PBE gives B2 Lu1 Os3 (space group P6/mmm) (under biaxial strain of +0.8% in the (10-10) plane) a computed bandgap of 0.00 eV. Measurements on unstrained B2 Lu1 Os3 (CaCu5 type, P6/mmm) find a band gap of 0 eV (a metal, no gap).